When initially bare TiN(100) after substitution of 11.2 N/nm² by O (surface area of 0.71 nm² per cell) is calculated with r2SCAN+rVV10 (remark: from a provisional projection; the slab may be too thin), the O-Ti ICOHP (avg.), added O attached to 5 Ti is -2.49 eV and the mean O-Ti bond order (ICOBI) for added O bonded to 5 Ti is 0.34.